Computed values

formula	space group	system	functional	remark	result
the intermediate in the aqueous cleavage of the Si-H bond of SiH(GeH3)F-H (a cluster model of SiGe) by HF2⁻	-	3 further explicit waters, etchant at 1 mol/L, associative path; at this point: adduct	ωB97M-V/SMD//B3LYP-D4	-	Si-H Wiberg bond order (bond to the leaving group) 0.91; IAO atomic charge at the Si centre 0.99 e; IAO atomic charge on the departing H atom -0.19 e
gaseous MoCl(OEt)	-	name: chloro(ethoxo)molybdenum	ωB97M-V//ωB97X-D3(BJ)	-	ΔE_relax (cation, neutral geometry → cation geometry) -0.47 eV; anion relaxation energy (E_relaxed − E_neutral geometry) -0.46 eV
gas-phase oxidative addition Rh(C2H4)2(acac) + HCl → RhH(C2H4)2(acac)Cl	-	acac: acetylacetonate	transition-state theory with Eckart tunneling on ωB97M-V//ωB97X-D3(BJ)	this method missed its lab check on rates; may be far slower at low pressure	base-10 logarithm of the limiting high-pressure rate constant k∞ in cm³ molecule⁻¹ s⁻¹ at 100 °C -22.3; base-10 logarithm of the limiting high-pressure rate constant k∞ in cm³ molecule⁻¹ s⁻¹ at 200 °C -20.4; base-10 logarithm of the limiting high-pressure rate constant k∞ in cm³ molecule⁻¹ s⁻¹ at 300 °C -19.0; base-10 logarithm of the limiting high-pressure rate constant k∞ in cm³ molecule⁻¹ s⁻¹ at 400 °C -18.1
gaseous FeH2(CO)	-	name: carbonyldihydridoiron	B2GP-PLYP-D3(BJ)//ωB97X-D3(BJ)	not checked against measurements; a ground state's spin is unsure	ionisation energy (vertical) 8.88 eV; adiabatic ionisation potential (AIP) for forming the rearranged cation 6.14 eV
clean TiSi2(001) with the C54 structure	-	reaction [C4H9S]* + MoCl5 → Cl* + [C4H9S]MoCl4 at a full inhibitor layer of butanethiol (bound by BuSH → C4H9S* + H*; 5.1 per nm²), surface cell area 1.57 nm², p = 10 Pa	transition-state theory on rev-vdW-DF2//r2SCAN+rVV10	not checked against measurements; each molecule is taken to wait as the bound ion; other bonds change too; the slab has a lower form; with estimated vibrations	−kB d ln k_des/d(1/T) of the gaseous product at 400 °C 1.32 eV; log10 of the desorption rate constant of the gaseous product in s⁻¹ at 400 °C 11.3
one W atom on free-standing pristine monolayer 1T-HfS2	-	where it lands, in a periodic sheet of 48 atoms	r2SCAN+rVV10	-	E_HOMO − E_vac (atom side) -5.79 eV; LUMO energy relative to the vacuum level on the atom's side -4.58 eV
the reaction O2* → 2 O* on Ru(0001) precovered with 1.9 (EtCp) per nm²	-	1.59 nm² cell	harmonic transition-state theory on rev-vdW-DF2	this method missed its lab check on clean surfaces' barriers; any barrier to entering the layer is left out; no saddle, as the path falls straight to the products	base-10 logarithm of the reaction probability per incident gas molecule at 300 °C, if not blocked by the layer 0.0
zinc-blende ZnSe	F-43m	La on Zn's site, with the pure elements as reservoirs	DFT-HSE06	a hybrid suits this metal reservoir poorly; not checked against measurements	formation energy ΔEf with the Fermi level at the center of the bandgap -1.43 eV; stable charge state q at midgap EF 1 e; formation energy at the VBM for charge state +1 -2.64 eV